When ordered In0.75Al0.25Sb0.75As0.25 [Cm] (-1% axial strain in the [100] direction) is calculated with r2SCAN meta-GGA, the theoretical band-gap energy is 0.40 eV.
When NbW2CN2 [Amm2] is calculated with LAK, the theoretical band-gap energy is 0.00 eV.